Compound  Symmetry  System  Functional  Remark  Result
gas-phase reaction ScCp2(vinyl) → ScCp2 + vinyl  -  -  a collision-limit estimate on ωB97M(2)//PBE0-D3(BJ)  not checked against measurements  log10 of an upper bound on the high-pressure rate constant in s⁻¹ at 200 °C -15.0; log10 of an upper bound on the high-pressure rate constant in s⁻¹ at 300 °C -9.0; log10 of an upper bound on the high-pressure rate constant in s⁻¹ at 400 °C -4.8
SiF₂ at the mono-H-terminated Si(111) surface, one H per topmost Si  -  non-dissociative adsorption, θ = 0.87 nm⁻²  r2SCAN+rVV10  -  shortest Si-H bond length between adsorbate and surface 2.01 angstrom; largest change in Si-F bond length on adsorption 0.015 angstrom
isolated slab with 5 metal-atom layers built from bulk P21/c HfO₂ in the (1̄01) orientation  -  without adsorbed species  HSE06 on r2SCAN+rVV10 geometries  not checked against measurements  surface energy per unit area (mean of both faces) 1.46 J/m2; total energy relative to the bulk m-phase (P21/c) 634.0 meV per cation; size of the vacuum-level shift from one face to the other 0.00 eV
beta-carborundum  -  iron at the silicon position, q = -1, 5 unpaired spins, without phonon-carrier scattering  r2SCAN + T-matrix and Boltzmann transport  this method missed its lab check on dopants that give free carriers; the defect's scattering is probably a little low; leaves out scattering by the defect's spin or reorientation; may not be converged in the phonon mesh  κL at room temperature with 1 × 10¹⁷ defects/cm³ 504 W/(m·K); 300 K lattice thermal conductivity at a defect density of 1E18 cm-3 493 W/(m·K); lattice thermal conductivity κl (300 K, 1e19 defects/cm³) 424 W/(m·K); κph (T = 300 K, N_def = 1 × 10²⁰ cm⁻³) 264 W/(m·K); lattice thermal conductivity (LTC) with 1 × 10^21 defects/cm^3 at room temperature 129 W/(m·K)
amorphous SiO₂ film surface with an areal OH density of 4.1/nm²  -  reaction C2H2N3* + H2 → triazole + H* at a full inhibitor layer of 1,2,4-triazole (bound by triazole + OH* → C2H2N3* + H2O; 3.4 per nm²), 10 Pa gas pressure, 1.45 nm² cell  transition-state theory on HSE06-D3(BJ)//r2SCAN+rVV10  r2SCAN+rVV10 missed its lab check on layers' densities and losses; one patch of a glass that a learned potential made; the slab has a lower form  Ea(from adsorbed state, 250 °C) in the Arrhenius rate law 1.36 eV; common logarithm of the forward reaction rate coefficient (per second, from the adsorbed state) at 250 °C -2.5; decadic logarithm of the reverse reaction rate constant, k in s⁻¹, at 250 °C -0.2; Arrhenius activation energy for desorption of the gaseous product at 250 °C 0.61 eV; 250 °C desorption rate constant of the gaseous product, as log10(k/s⁻¹) 10.4; log10 γ (γ = reaction probability per collision) at 250 °C -15.3
amorphous In-Ga mixed oxide with a molar In-to-Ga ratio of 1:5  -  O atom (bonded to 3 Ga; 2.88 Å from the defect) at interstitial H (charge -1; as H on metal; nearest metals Ga at 1.6 Å, Ga at 2.6 Å, Ga at 3.1 Å, Ga at 3.2 Å and Ga at 3.3 Å)  HSE06 on r2SCAN geometries  such values missed their lab check; a learned potential made the glass; usually not the lowest form at this charge  NQCC C_Q for ¹⁷O 5.96 MHz
shorted ferroelectric capacitor with P4mm PbTiO₃(001) meeting the terminal Ni plane of NiAl(001) at both interfaces  -  17 cation planes with TiO₂ outermost, NiAl (structure type CsCl) strained to the film's in-plane cell, sharp-interface monodomain model  PBEsol on r2SCAN+rVV10 geometries  not checked against measurements; carriers spilled into the film in r2SCAN+rVV10, so barriers and fields reflect a pinned band edge, not the interface  internal electric field along the film normal (positive along the polarization) -3.0 MV/cm
c-indium sesquioxide  -  sulfur at the oxygen position, charge +3, spin 1/2, about C1 symmetry, nucleus: In with 4 O at 2.04 to 2.11 Å and 1 S at 2.51 Å, 2.51 Å from the atom with the most spin  HSE06  this charge is never the stable one; the isotropic part lacks core polarization  isotropic hyperfine coupling constant a_iso for ¹¹⁵In -99.4 MHz; anisotropic ¹¹⁵In hyperfine interaction constant b (A∥ = a + 2b) 14.6 MHz
gas-phase dissociative ionization e⁻ + GaMe2(NMe3) → GaMe(NMe3) + CH3⁺ + 2 e⁻  -  -  B2GP-PLYP-D3(BJ)//ωB97X-D3(BJ)  not checked against measurements  thermochemical threshold at 0 K 11.43 eV
am-Al₂O₃ with a surface OH concentration of 7.2 per nm²  -  surface O atom (bonded to H and Al, and to Ga of the adsorbate; level with the adsorbate-free surface's top heavy atom) beside intact adsorbed GaMe3, adsorption density 0.90 nm⁻²  PBEsol ΔSCF on r2SCAN+rVV10 geometries  its lab check passed, but had no case like this; one small patch, and a learned potential made the glass; the surface is metastable, as it has a lower form; a bond of the surface opens  O 1s binding energy (referenced to the vacuum level of the adsorbate-free surface, calibrated to one measured line) 536.99 eV; ΔEB(O 1s) relative to the substrate line 0.95 eV
bare Cu(111)  -  reaction Ru(tmm)(CO)3 → Ru(tmm)(CO)2* + CO* (Ru(tmm)(CO)3 = tricarbonyl(trimethylenemethane)ruthenium) at a full inhibitor layer of 2,2,6,6-tetramethyl-3,5-heptanedione (enol) (bound by Hthd → C11H19O2* + ½ H2; 1.3 per nm²), 1.48 nm² cell, gas at 10 Pa  transition-state theory on optB88-vdW//r2SCAN+rVV10  not checked against measurements; from a constrained structure, not a true saddle; the inhibitors move aside, over an unknown barrier; the product can fall back, so it assumes a further step that takes 1 s; the top may be a constrained point on the way into the layer; with estimated vibrations  log10 of the net rate per site in s⁻¹ at 150 °C, ignoring competing reactions -7.9; log10 of the net rate per site in s⁻¹ at 250 °C, ignoring competing reactions -8.9; log10 of the net rate per site in s⁻¹ at 350 °C, ignoring competing reactions -9.6
one Re atom on free-standing graphene with a divacancy  -  -  HSE06+rVV10 on r2SCAN+rVV10 geometries  not checked against measurements; leaving the opening costs more  energy barrier for passing through the monolayer from the landing site 1.48 eV
amorphous WO3 with 4.1 OH per nm² (a model of tungsten's native oxide)  -  MoCl5 adsorbed on a full inhibitor layer of butylphosphonic acid (bound by BuPO3H2 + OH* → PC4H10O3* + H2O; 1.4 per nm²), 1.46 nm² cell  transition-state theory on r2SCAN+rVV10  not checked against measurements; one patch of a glass that a learned potential made; with estimated vibrations  Arrhenius activation energy Ea,des for desorption of the intact molecule, T = 400 °C 0.86 eV; log10(ν_des / s⁻¹) for desorption of the intact molecule at 400 °C 17.3; log10(k_des/s⁻¹) for molecular desorption at 250 °C 9.0; log10(k_des/s⁻¹) for molecular desorption at 400 °C 10.9; log10(k_des/s⁻¹) for molecular desorption at 550 °C 12.0
the reaction Al(CH3CH(CH2)CH3)3I* → Al(CH3CH(CH2)CH3)2I* + CH3CH(CH2)CH3* on Al-terminated γ-TiAl(110)  -  -  optB88-vdW//rev-vdW-DF2  the same calculation in rev-vdW-DF2 missed its lab check  activation energy from the adsorbed reactant 0.41 eV
amorphous In-Ga-Zn oxide (In:Ga:Zn = 2:1:1)  -  O atom (bonded to 3 In and 1 Zn; 2.67 Å from the defect) at interstitial H (charge -1; as H on metal; nearest metals Zn at 1.6 Å, In at 1.8 Å, In at 3.2 Å, In at 3.4 Å and Ga at 3.5 Å)  r2SCAN  such values missed their lab check; a learned potential made the glass; usually not the lowest form at this charge; includes a lasting rearrangement of the glass  NQCC C_Q for ¹⁷O 5.15 MHz; EFG asymmetry parameter η 0.10
uncovered (111) face of rhodium  -  N atom (bonded to H and 2 Si) of intact adsorbed SiMe3(NHSiMe3), adsorption density 1.01 nm⁻²  PBEsol ΔSCF on r2SCAN+rVV10 geometries  not checked against measurements; at best metastable, as a reacted form is lower  core-level N 1s binding-energy shift (relative to N bonded to H and 2 Si in gaseous SiMe3(NHSiMe3), after adding the adsorbate-free surface's work function) -0.71 eV
D023-ZrGa₃  -  r2SCAN-optimized geometry  HSE06 + Boltzmann transport with a constant mean free path  the same calculation in r2SCAN missed its lab check; so anisotropic that a polycrystal's value can lie far from the mean  low-field Hall coefficient R0 for H ∥ a at T = 295 K -1.04 ×10⁻¹⁰ m³/C; ordinary Hall resistivity per unit field ρH/B at 295 K for weak B along c (negative for electron-like conduction) -0.732 ×10⁻¹⁰ m³/C; ordinary Hall effect (OHE) coefficient averaged over orientations at 295 K (weak field, negative for electrons) -0.940 ×10⁻¹⁰ m³/C
Σ3 (110) twist grain boundary in fcc Ir  -  -  r2SCAN  not checked against measurements; the cut leaves faces that lie above the crystal's plain ones  work of separation 5.38 J/m2
homonuclear pair of neutral selenium atoms in isolation  -  lowest-energy electronic state found  scalar-relativistic r2SCAN  -  highest occupied molecular orbital (HOMO) energy at r = 2 Å -5.59 eV
the gas-phase reaction Al(Me-amd)Cl2 → Al(CH3)Cl2 + CH3NCNCH3  -  Me-amd: N,N'-dimethylacetamidinate  ωB97M-V//PBE0-D3(BJ) in PySCF  this method missed its lab check on main-group barriers; the saddle lies below the separated products; a bond opens before this saddle, over an unknown barrier  ΔH‡ at 298 K for one step 257.2 kJ mol⁻¹
reactant complex (RC) for HfCl₄ + SiH(NH₂)₃ → HfHCl₃ + SiCl(NH₂)₃ in the gas phase  -  singlet; second reactant: a molecular model of a hydride on nitride; surface modeled: silicon nitride  PBE0-D3(BJ)//ωB97X-D3(BJ)  not checked against measurements  enthalpy relative to the separated reactants at 298 K -146.3 kJ mol⁻¹
unpassivated W(110) surface  -  reaction AlMe2* → AlMe* + Me* (further dissociation; following AlMe3 → AlMe2* + Me*; the grafted Al is bonded to four W of the surface), 1.13 nm² surface cell  r2SCAN+rVV10  -  TS bond length of the Al–C bond that is cleaved 2.12 angstrom; lower bound on the imaginary mode frequency at the first-order saddle point 96 1/cm
reaction Ta(CH3OH)N* → TaN* + CH3OH* on N-terminated ε-TaN(10-11)  -  -  r2SCAN+rVV10//rev-vdW-DF2  the same calculation in rev-vdW-DF2 missed its lab check; the barrier may be far too high, as the path may not begin at the reactant's lowest pose  activation energy from the adsorbed reactant 1.22 eV
the gas-phase dissociative electron attachment e⁻ + SnHBr2 → SnHBr + Br⁻  -  -  r2SCAN-D4//ωB97X-D3(BJ)  not checked against measurements  thermochemical threshold at 0 K -1.17 eV
gas-phase reaction AlMe3(py) → AlMe3 + pyridine  -  py: pyridine  a collision-limit estimate on ωB97M(2)//PBE0-D3(BJ)  not checked against measurements  log10 of an upper bound on the high-pressure rate constant in s⁻¹ at 200 °C 6.4; log10 of an upper bound on the high-pressure rate constant in s⁻¹ at 300 °C 8.5; log10 of an upper bound on the high-pressure rate constant in s⁻¹ at 400 °C 9.9
Σ9 (114)[1-10] symmetric tilt grain boundary in bcc Mo  -  pulled along its normal at 0 K with the lateral lattice held, 36-site bicrystal 4.5 Å across at its narrowest with boundaries 14 Å apart  RPBE  not checked against measurements  change in the ideal tensile strength from the perfect crystal's (that being pulled the same way in its smallest cell) -33.5 %
clean (0001) facet of Ru  -  reaction Hf(NMe2)4 → Hf(NMe2)3* + NMe2* (Hf(NMe2)4 = tetrakis(dimethylamido)hafnium) at a full inhibitor layer of 2,2,6,6-tetramethyl-3,5-heptanedione (enol) (bound by Hthd → C11H19O2* + ½ H2; 1.9 per nm²), 10 Pa gas pressure, 1.57 nm² cell  transition-state theory on rev-vdW-DF2//r2SCAN+rVV10  not checked against measurements; from a constrained structure, not a true saddle; with estimated vibrations  common logarithm of the forward reaction rate coefficient (per second, from the adsorbed state) at 250 °C -39.7
gaseous SOCl2  -  name: thionyl chloride  ωB97M-V//ωB97X-D3(BJ)  not checked against measurements  VIE 11.09 eV; adiabatic ionization energy 10.72 eV; vertical first electron affinity 0.45 eV; anion vertical detachment energy 4.55 eV
amorphous Ga-Zn oxide (Ga:Zn = 5:1)  -  O atom (bonded to 2 Ga and 2 Zn; 2.45 Å from the defect) at an O vacancy (charge +2; the missing O was bonded to 4 Ga; nearest metals Ga at 1.9 Å, Ga at 2.1 Å, Ga at 2.2 Å, Ga at 2.4 Å and Ga at 3.6 Å)  r2SCAN  not checked against measurements; a learned potential made the glass; without the cell's charged background, about 0.2 eV higher per unit of positive charge; with the core hole its sign may differ  initial-state chemical shift of the O 1s binding energy from its mean in the defect-free film 0.73 eV; initial-state O 1s core-level binding energy shift relative to the same atom in the defect-free structure 0.64 eV
gaseous SnMeCl3  -  name: trichloro(methyl)tin  ωB97M-V//ωB97X-D3(BJ)  -  E(cation, optimized) − E(cation, neutral geometry) -0.73 eV; anion energy change on optimisation from the neutral molecule's geometry -1.44 eV
polar Pca2₁ ZrO₂ containing Ca on 3.12% of cation sites together with compensating O-site vacancies on 1.56% of O sites  -  Zr₃₁CaO₆₃ SQS (one configuration), (001) film, in-plane strain +3% biaxial, single domain, long axis labelled 1, polarization axis labelled 3 with its sense taken from the fluorite parent  PBEsol  not checked against measurements  piezoelectric stress coefficient e33 -2.37 C/m2; piezoelectric stress coefficient e31 -3.66 C/m2; piezoelectric stress coefficient e32 -2.50 C/m2; piezoelectric stress coefficient e15 -0.72 C/m2; piezoelectric stress coefficient e24 0.43 C/m2
PtAl2  Fm-3m  interstitial N  RPBE  not checked against measurements  formation energy above that of the most favorable N site, at the Pt-rich extreme where the formation energy of a native defect falls to zero 0.16 eV; formation energy above that of the most favorable N site, at the Al-rich extreme where the formation energy of a native defect falls to zero 1.57 eV; ΔEf relative to the most stable N site (midpoint chemical potentials) 0.86 eV